Simulation summary

We ran r2SCAN+rVV10 on single Ta atom on freestanding 1T-HfS<sub>2</sub> monolayer with one S vacancy in the top S layer (TS for passing through the sheet) (remark: the spin state depends on the k-mesh) and found that its atomic moment of tantalum by Hirshfeld analysis is 0.01 μ_B and its net spin moment is 1 μ_B.